Computed values

Q: What does r2SCAN give for an O atom (bonded to 1 In and 2 Ga; 2.64 Å from the defect) at interstitial H (charge -1; as H on metal; nearest metals Ga at 1.7 Å, Ga at 1.9 Å, In at 3.3 Å, Ga at 3.4 Å and Ga at 3.4 Å) in amorphous ternary oxide containing indium and gallium in a mole ratio of 1 to 2 (remark: such values missed their lab check; a learned potential made the glass; usually not the lowest form at this charge)?
A: The ¹⁷O QCC (C_Q) is 4.99 MHz and the quadrupolar asymmetry parameter η_Q is 0.47.

Task: estimate the LAK on r2SCAN geometries result for an O atom (bonded to 4 In; 3.44 Å from the defect) at interstitial H (charge +1; as a hydroxyl; nearest metals Zn at 2.5 Å, In at 2.6 Å, In at 2.7 Å, In at 2.9 Å and In at 3.1 Å) in amorphous ternary oxide containing indium and zinc in a mole ratio of 5 to 1 (remark: such values missed their lab check; a learned potential made the glass).
Answer: ¹⁷O QCC (C_Q) -2.12 MHz

Task: estimate the LAK on r2SCAN geometries result for an O atom (of a hydroxyl; neighbours Ga at 2.00 Å (which has 4 O), Zn at 2.01 Å (4 O), Ga at 2.19 Å (3 O); H at 1.008 Å; 1.01 Å from the defect) at interstitial H (charge -1; as a hydroxyl; nearest metals Ga at 2.5 Å, Zn at 2.5 Å, Ga at 2.5 Å, Ga at 2.7 Å and Ga at 2.8 Å) in amorphous Ga-Zn oxide (Ga:Zn = 2:1) (remark: such values missed their lab check; a learned potential made the glass; metals trap two of the electrons; the sign means little, as η is near 1).
Answer: ¹⁷O QCC (C_Q) 4.05 MHz and quadrupolar asymmetry parameter η_Q 0.99

Task: estimate the r2SCAN result for an O atom (bonded to 3 Ga; 3.61 Å from the defect) at interstitial H (charge -1; as a hydroxyl; nearest metals Ga at 2.4 Å, Ga at 2.5 Å, Ga at 2.5 Å, Ga at 2.7 Å and Ga at 2.9 Å) in amorphous ternary oxide containing gallium and zinc in a mole ratio of 5 to 1 (remark: such values missed their lab check; a learned potential made the glass; metals trap two of the electrons; includes a lasting rearrangement of the glass).
Answer: ¹⁷O QCC (C_Q) 5.15 MHz and quadrupolar asymmetry parameter η_Q 0.49

Task: estimate the r2SCAN result for an O atom (bonded to 4 In; 2.98 Å from the defect) at interstitial H (charge -1; as a hydroxyl; nearest metals In at 2.6 Å, In at 2.6 Å, In at 2.7 Å, In at 2.7 Å and In at 3.1 Å) in amorphous ternary oxide containing indium and gallium in a mole ratio of 3 to 1 (remark: such values missed their lab check; a learned potential made the glass; metals trap two of the electrons, and in HSE06 such forms are almost never as stable as charge +1; includes a lasting rearrangement of the glass).
Answer: ¹⁷O QCC (C_Q) 1.91 MHz and quadrupolar asymmetry parameter η_Q 0.59

Task: estimate the r2SCAN result for an O atom (of a hydroxyl; neighbours Ga at 1.89 Å (which has 4 O), In at 2.14 Å (4 O); H at 0.990 Å; 0.99 Å from the defect) at an O vacancy holding two H (charge +2; as one H on metal and a hydroxyl; the missing O was bonded to 1 In and 2 Ga; nearest metals Ga at 1.8 Å, In at 2.2 Å, Ga at 2.5 Å, Ga at 3.4 Å and Ga at 3.8 Å) in amorphous In-Ga-Zn oxide (In:Ga:Zn = 2:3:1) (remark: such values missed their lab check; a learned potential made the glass).
Answer: ¹⁷O QCC (C_Q) 5.95 MHz and quadrupolar asymmetry parameter η_Q 0.66

Q: What does HSE06 on r2SCAN geometries give for an O atom (bonded to 4 In; 1.94 Å from the defect) at an O vacancy (charge +2; the missing O was bonded to 2 In and 1 Ga; nearest metals In at 2.0 Å, In at 2.1 Å, Ga at 2.4 Å, In at 2.9 Å and Ga at 3.4 Å) in amorphous ternary oxide containing indium and gallium in a mole ratio of 2 to 1 (remark: such values missed their lab check; a learned potential made the glass; includes a lasting rearrangement of the glass)?
A: The ¹⁷O QCC (C_Q) is -2.42 MHz.

Task: estimate the HSE06 on r2SCAN geometries result for an O atom (bonded to 1 In and 2 Ga; 3.41 Å from the defect) at an O vacancy (charge 0; the missing O was bonded to 1 In and 2 Ga; nearest metals Ga at 1.5 Å, Ga at 1.7 Å, In at 2.2 Å, Ga at 3.5 Å and Ga at 3.6 Å) in amorphous ternary oxide containing indium and gallium in a mole ratio of 1 to 5 (remark: such values missed their lab check; a learned potential made the glass).
Answer: ¹⁷O QCC (C_Q) 4.43 MHz

Task: estimate the r2SCAN result for an O atom (bonded to 2 In and 2 Zn; 3.25 Å from the defect) at an O vacancy (charge 0; the missing O was bonded to 1 In, 1 Ga and 2 Zn; nearest metals Ga at 1.4 Å, Zn at 1.6 Å, Zn at 1.7 Å, In at 2.7 Å and Zn at 3.3 Å) in amorphous mixed oxide of indium, gallium and zinc in the atomic proportions 5:1:6 (remark: such values missed their lab check; a learned potential made the glass).
Answer: ¹⁷O QCC (C_Q) 3.54 MHz and quadrupolar asymmetry parameter η_Q 0.76

Task: estimate the LAK on r2SCAN geometries result for an O atom (bonded to 4 Zn; 3.01 Å from the defect) at an O vacancy holding one H (charge +1; as H on metal; the missing O was bonded to 1 In and 3 Zn; nearest metals Zn at 1.8 Å, In at 2.1 Å, Zn at 2.5 Å, Zn at 2.6 Å and Zn at 2.9 Å) in amorphous ternary oxide containing indium and zinc in a mole ratio of 1 to 3 (remark: such values missed their lab check; a learned potential made the glass).
Answer: ¹⁷O QCC (C_Q) -1.68 MHz

Q: What does LAK on r2SCAN geometries give for an O atom (bonded to 2 In and 1 Ga; 3.66 Å from the defect) at an O vacancy (charge +2; the missing O was bonded to 2 In and 1 Ga; nearest metals Ga at 2.1 Å, In at 2.2 Å, In at 2.3 Å, In at 3.1 Å and Zn at 3.4 Å) in amorphous mixed oxide of indium, gallium and zinc in the atomic proportions 3:1:1 (remark: such values missed their lab check; a learned potential made the glass)?
A: The ¹⁷O QCC (C_Q) is 5.93 MHz.

Q: What does r2SCAN give for an O atom (bonded to 2 In and 2 Ga at 1.88 to 2.34 Å) in amorphous mixed oxide of indium, gallium and zinc in the atomic proportions 3:2:1 (quenched sample no. 7, free of defects) (remark: such values missed their lab check; a learned potential made the glass)?
A: The ¹⁷O QCC (C_Q) is 3.10 MHz and the quadrupolar asymmetry parameter η_Q is 0.62.

Q: What does r2SCAN give for an O atom (bonded to 1 In and 3 Zn; 2.92 Å from the defect) at interstitial H (charge +1; as a hydroxyl; nearest metals Zn at 2.3 Å, Zn at 2.4 Å, Zn at 2.5 Å, In at 2.6 Å and Zn at 2.7 Å) in amorphous ternary oxide containing indium and zinc in a mole ratio of 1 to 2 (remark: such values missed their lab check; a learned potential made the glass; includes a lasting rearrangement of the glass)?
A: The ¹⁷O QCC (C_Q) is 2.85 MHz and the quadrupolar asymmetry parameter η_Q is 0.51.

Q: What does LAK on r2SCAN geometries give for an O atom (bonded to 3 Ga; 3.02 Å from the defect) at an O vacancy holding two H (charge 0; as two H on metals; the missing O was bonded to 1 In, 1 Ga and 1 Zn; nearest metals Ga at 1.7 Å, Zn at 2.1 Å, In at 2.3 Å, Ga at 3.3 Å and Ga at 3.7 Å) in amorphous mixed oxide of indium, gallium and zinc in the atomic proportions 1:4:1 (remark: such values missed their lab check; a learned potential made the glass)?
A: The ¹⁷O QCC (C_Q) is 4.53 MHz.

Task: estimate the r2SCAN result for an O atom (bonded to 2 In and 2 Ga; 3.17 Å from the defect) at an O vacancy with one H 3.2 Å away (charge -1; as H on metal; the missing O was bonded to 3 In and 1 Ga; the metals nearest to the vacant site are Ga at 1.7 Å, In at 1.8 Å, In at 2.5 Å, Ga at 3.6 Å and Ga at 3.7 Å) in amorphous ternary oxide containing indium and gallium in a mole ratio of 1 to 1 (remark: such values missed their lab check; a learned potential made the glass; metals trap two of the electrons, and in HSE06 such forms are almost never as stable as charge +1).
Answer: ¹⁷O QCC (C_Q) 2.27 MHz and quadrupolar asymmetry parameter η_Q 0.34

Q: What does r2SCAN give for an O atom (bonded to 2 Ga and 2 Zn; 3.43 Å from the defect) at an O vacancy with one H 3.5 Å away (charge -1; as H on metal; the missing O was bonded to 2 In and 1 Zn; the metals nearest to the vacant site are In at 1.6 Å, Zn at 1.7 Å, Zn at 1.8 Å, In at 3.6 Å and Zn at 4.0 Å) in amorphous In-Ga-Zn oxide (In:Ga:Zn = 2:1:2) (remark: such values missed their lab check; a learned potential made the glass; metals trap two of the electrons, and in HSE06 such forms are almost never as stable as charge +1)?
A: The ¹⁷O QCC (C_Q) is 1.88 MHz and the quadrupolar asymmetry parameter η_Q is 0.08.

Q: What does HSE06 on r2SCAN geometries give for an O atom (bonded to 3 In and 1 Zn; 3.73 Å from the defect) at an O vacancy holding one H (charge +1; as H on metal; the missing O was bonded to 4 In; nearest metals In at 1.9 Å, In at 2.4 Å, In at 2.4 Å, In at 2.8 Å and Zn at 3.5 Å) in amorphous ternary oxide containing indium and zinc in a mole ratio of 2 to 1 (remark: such values missed their lab check; a learned potential made the glass)?
A: The ¹⁷O QCC (C_Q) is -1.77 MHz.

Task: estimate the r2SCAN result for an O atom (bonded to 4 In; 3.62 Å from the defect) at an O vacancy holding one H (charge +1; as H on metal; the missing O was bonded to 1 In and 2 Zn; nearest metals Zn at 1.8 Å, In at 2.0 Å, Zn at 2.6 Å, Zn at 3.4 Å and Zn at 3.4 Å) in amorphous mixed oxide of indium, gallium and zinc in the atomic proportions 2:1:3 (remark: such values missed their lab check; a learned potential made the glass).
Answer: ¹⁷O QCC (C_Q) -3.45 MHz and quadrupolar asymmetry parameter η_Q 0.65

Task: estimate the LAK on r2SCAN geometries result for an O atom (bonded to 1 In, 1 Ga and 1 Zn; 2.80 Å from the defect) at an O vacancy with one H 2.6 Å away (charge -1; as H on metal; the missing O was bonded to 1 In, 1 Ga and 1 Zn; the metals nearest to the vacant site are In at 1.5 Å, Ga at 1.6 Å, Ga at 2.6 Å, Ga at 3.5 Å and Ga at 3.6 Å) in a-InGaZnO₄ (remark: such values missed their lab check; a learned potential made the glass; the structure isn't a minimum in HSE06; metals trap two of the electrons, and in HSE06 such forms are almost never as stable as charge +1; the sign means little, as η is near 1).
Answer: ¹⁷O QCC (C_Q) 3.82 MHz